Simulation summary

Within rev-vdW-DF2, the F in-diffusion saddle point for the mixed Al–Ir termination of IrAl(110) (the most weakly bound atom of an adsorbed layer of 5.9 F atoms/nm² (3 per cell), with the others left on the surface, between its most stable site on the surface and that up to 2.15 Å deep) (remark: a whole plane shifted sideways, so it may depend on the slab's size; the saddle leads to a state with another adatom moved) is found to have a largest displacement of a host atom (in the cell, from all its F atoms together) of 0.63 Å and a strain energy of the host lattice (in the cell, from all its F atoms together) of 2.57 eV.
B on Ge's site next to interstitial O in zinc-blende SiGe in F-43m (an ordered alloy, charge -1, Cs symmetry, local vibrational mode: the highest of 11, shared by the defect's B and O) was studied in RPBE at r2SCAN's lattice, where its harmonic wavenumber (64-site cell, one k-point) equals 1157 cm-1.
Within DFT (PBEsol), Pca2₁ Hf0.5Zr0.5O2 with 6.25% Sc on cation sites and 3.12% Cl on anion sites (stress-free, one quasi-random Hf15Zr15Sc2O62Cl2 cell, lowest unconstrained path found for polarization reversal in 32 formula units) (remark: not checked against measurements) is found to have a switching barrier of 41.5 meV per formula unit.
Within r2SCAN with HSE06 band edges, Zr_Y in rhombohedral YOF (in the growth that favours it most, with chemical potentials relative to the elements of -0.39 eV for Zr and -1.76 eV for Y) (remark: the defect may not keep this charge in a larger cell; not checked against measurements) is found to have a formation energy with Fermi level at valence band top (charge -4) of 26.83 eV.
Co_Al in AlSb in F-43m, cubic (charge -1, 3 unpaired electrons, no free-carrier scattering, 1e20 defects/cm³) was studied in PBEsol (partly with r2SCAN force constants) + T-matrix and Boltzmann transport (remark: the same calculation in r2SCAN missed its lab check on dopants that give free carriers; leaves out scattering by the defect's spin or reorientation), where its mean phonon-defect scattering rate from the mass change alone (0.5 THz) equals 0.0060 ns⁻¹, its mean phonon-defect scattering rate from the mass change alone (1 THz) equals 0.15 ns⁻¹, its mean phonon-defect scattering rate from the mass change alone (1.5 THz) equals 2.8 ns⁻¹, its mean phonon-defect scattering rate from the mass change alone (2 THz) equals 5.4 ns⁻¹ and its mean phonon-defect scattering rate from the mass change alone (3 THz) equals 1.4 ns⁻¹.
Within ωB97M-V//r2SCAN+rVV10, the reaction O-La(C5H5)2* + H2O → O-La(C5H5)(OH)* + CpH (co-reactant's ligand exchange; following O-H* + LaCp3 → O-La(C5H5)2* + CpH; the grafted La is bonded to one O and two OH of the surface) on hydroxylated hexagonal La2O3(0001) surface with 10.0 OH/nm² (1.20 nm² cell) (remark: not checked against measurements; the reference surface relaxed to a lower form; the surface rearranged as it relaxed) is found to have an adsorption energy before reaction (negative if bound) of -0.94 eV, a reaction energy (from the separated reactants to the separated products) of 0.26 eV, a reaction energy (from the separated reactants to the adsorbed products, before desorption) of -0.38 eV and a desorption energy of the gaseous product of 0.64 eV.
Within r2SCAN meta-GGA, a Ga atom (bonded to 5 O; 3.49 Å from the defect) at an O vacancy with one H 2.9 Å away (charge -1; as H on metal; the missing O was bonded to 3 In; the metals nearest to the vacant site are In at 1.9 Å, In at 1.9 Å, In at 2.0 Å, Zn at 2.9 Å and Ga at 3.5 Å) in InGaZnO4 quenched into the amorphous state at 3 K ps⁻¹ (remark: not checked against measurements; a learned potential made the glass; metals trap two of the electrons, and in HSE06 such forms are almost never as stable as charge +1; includes a lasting rearrangement of the glass; without the cell's charged background, about 0.2 eV higher per unit of positive charge; with the core hole its sign may differ) is found to have an initial-state Ga 1s binding-energy shift (relative to its element's mean in the defect-free film) of 0.15 eV and an initial-state Ga 1s binding-energy shift (relative to the same atom without the defect) of -0.08 eV.
Within r2SCAN with half a core hole, an O atom (neighbours Zn at 2.13 Å (which has 4 O), In at 2.16 Å (6 O), In at 2.16 Å (5 O), In at 2.24 Å (6 O); 1.73 Å from the defect) at an O vacancy (charge +2; the missing O was bonded to 3 In and 1 Zn; nearest metals Zn at 2.0 Å, In at 2.4 Å, In at 2.5 Å, In at 2.6 Å and In at 3.3 Å) in a-InZnO (In:Zn = 2:1) (1 eV broadening, energy scale calibrated to ZnO's measured peak) (remark: not checked against measurements; a learned potential made the glass) is found to have a peak cross-section of the O K-edge absorption (1st of 2 peaks) of 1.29 Mb and a peak cross-section of the O K-edge absorption (2nd of 2 peaks) of 0.86 Mb.
Within DFT (PBEsol), Zn_6/Ge(100)-p(2×2), clean, asymmetric dimers (lowest form found, unreacted with the surface) (remark: the same calculation in r2SCAN+rVV10 missed its lab check) is found to have a binding energy per atom against isolated adatoms (positive if bound) of 0.36 eV, an energy to detach one atom as an isolated adatom of 0.51 eV, an energy per atom relative to the bulk metal of 0.15 eV, a binding energy per atom against free atoms (positive if bound) of 1.43 eV, an energy to split into adsorbed clusters of 4 and 2 atoms of 0.92 eV and an energy to split into adsorbed clusters of 3 and 3 atoms of 0.62 eV.
Within LAK on r2SCAN geometries, Si-doped GaSb (F-43m, 5.5×10²⁰ cm⁻³, 3.12% of Sb sites substituted) (periodic array of neutral dopants, at the undoped r2SCAN+rVV10 lattice, no spin-orbit coupling) (remark: the same calculation in HSE06 missed its lab check) is found to have a calculated change in the band gap (undoped host with as many holes in jellium) of -0.005 eV, a rise of the absorption edge (undoped host with as many holes in jellium) of 0.466 eV, an optical effective mass (undoped host with as many holes in jellium) of 0.326 m_e and a unscreened plasma energy (undoped host with as many holes in jellium) of 1.52 eV.
Within r2SCAN meta-GGA, wurtzite-type AlN with zinc substituted on 16.7% and silicon on 16.7% of the cation sites ((0001) film at 0% biaxial strain, one quasi-random Al32Zn8Si8N48 cell, lowest unconstrained path found for polarization reversal in 48 formula units) (remark: not checked against measurements) is found to have a switching barrier of 89.6 meV per formula unit.
the oxidative attack of the ClO⁻ ion in water on the Si–Si bond of SiF2-Si at a (100)-type edge of the hydrogen-terminated Si10 cage model of silicon (3 further explicit waters, etchant at 1 mol/L, one-step oxidation) was studied in LC-ωPBE-D3(BJ)/SMD//B3LYP-D4 (remark: this method missed its lab check; rough, as its top isn't a saddle; only the oxidant's O transfer was searched, and its Cl transfer may be much faster), where its Gibbs energy barrier at 25 °C (largest rise from the reactants or any minimum reached first) equals 42.8 kJ/mol and its log10 of the Eyring rate per bond in s⁻¹ (25 °C, 1 mol/L of etchant) equals 5.3.
Within PBE0-D3(BJ) on r2SCAN+rVV10 geometries, the reaction Ge-O + CH3OH → Ge-OCH3 + H-O of one molecule with one Ge-O bond in a-GeO2 (at one 1.77 Å bond picked for a low product, with the attacked Ge bonded to 4 O, and the leaving O to 2 Ge at an angle of 111° to the bond) (remark: barely checked against measurements; a learned potential made the glass; other bonds change too; probably about 0.2 eV too low, to judge by coupled cluster on molecules; the attacked bond doesn't fully break) is found to have a transition-state energy (relative to the free gas and the empty glass) of 0.18 eV and an activation barrier (from the molecule's lowest state beside the bond) of 0.99 eV.
wet-chemical oxidation of the Ge-H bond in GeH3-H with an aqueous H2SO5 solution (3 further explicit waters, etchant at 1 mol/L, its parts already together, one-step oxidation) was studied in r2SCAN-D4/SMD//B3LYP-D4 (remark: this method missed its lab check; the change with temperature is unreliable; B3LYP-D4 and ωB97M-V disagree, so the saddle may be misplaced; ωB97M-V's barriers for Ge and SiGe are far above those from measured etch rates), where its log10 of the Eyring rate per bond in s⁻¹ (80 °C, 1 mol/L of preassociated etchant) equals 2.1 and its log10 of the Eyring rate per bond in s⁻¹ (130 °C, 1 mol/L of preassociated etchant) equals 2.6.
Within HSE06 hybrid DFT, H interstitial in an amorphous In-Al mixed oxide (In:Al = 2:1 by moles of metal) (mean over sites) (remark: a learned potential made the glass; not checked against measurements; the RPA puts such levels lower in energy) is found to have a transition level below conduction band (+1/-1, counting only the hydride at -1) of -0.79 eV.
The band of the bend of OH bonded to two Hf (the 2nd highest in wavenumber of 4 such; one mode per cell) at the reacting site before the step O-H* + HfCl4 → O-HfCl3* + HCl on amorphous HfO2 with 6.7 OH per nm² (1.2 nm² cell) was studied in DFT (PBEsol) (remark: not checked against measurements; one small patch, and a learned potential made the glass), where its infrared intensity (per cell, field normal to the surface) equals 0.1 km/mol.